r²SCAN+rVV10 gives monoclinic Na₂CaPbCl₈ (space group P2/m) a nearest neighbours (Pb–Cl) of 2.53 Å, a nearest neighbours (Ca–Cl) of 2.61 Å and a nearest neighbours (Na–Cl) of 2.65 Å.

r2SCAN predicts that orthorhombic Ru₃PtAl₄ (space group Pmmm) has a nearest neighbours (Ru–Al) of 2.54 Å and a nearest neighbours (Pt–Al) of 2.59 Å.

r2SCAN predicts that tetragonal La₂Ir₄GaGe₃ (space group P4̄m2) has a nearest neighbours (Ir–Ge) of 2.47 Å, a nearest neighbours (Ir–Ga) of 2.52 Å and a nearest neighbours (La–Ir) of 3.24 Å.

r2SCAN gives Nb4Pt5Ge5 (space group I-4) a nearest neighbours (Nb–Pt) of 2.55 Å and a nearest neighbours (Pt–Ge) of 2.57 Å.

r2SCAN gives Sc3PdGa (space group Cmcm) a nearest neighbours (Sc–Ga) of 2.85 Å and a nearest neighbours (Sc–Pd) of 2.87 Å.

r2SCAN gives hexagonal Sc₅Bi₃ (space group P6₃/mcm) a nearest neighbours (Sc–Bi) of 2.92 Å and a nearest neighbours (Sc–Sc) of 3.01 Å.

r2SCAN gives tetragonal Sr₂Rh₆As₅ (space group I4/mmm) a nearest neighbours (Rh–As) of 2.42 Å and a nearest neighbours (Sr–As) of 3.28 Å.

r²SCAN+rVV10 gives trigonal Rb₃I₂Cl (space group P3̄m1) a nearest neighbours (Rb–Cl) of 3.34 Å and a nearest neighbours (Rb–I) of 3.62 Å.

r2SCAN predicts that orthorhombic UPdGe (space group Pnma) has a nearest neighbours (Pd–Ge) of 2.57 Å and a nearest neighbours (U–Pd) of 3.02 Å.

r²SCAN+rVV10 predicts that monoclinic CsYInSe₃ (space group P2₁/m) has a nearest neighbours (In–Se) of 2.62 Å, a nearest neighbours (Y–Se) of 2.80 Å and a nearest neighbours (Cs–Se) of 3.54 Å.

r²SCAN+rVV10 predicts that triclinic At₃Cl₂ (space group P1) has a nearest neighbours (At–Cl) of 2.52 Å and a nearest neighbours (At–At) of 2.95 Å.

r2SCAN gives tetragonal Y₅Rh₃ (space group P4/ncc) a nearest neighbours (Y–Rh) of 2.85 Å.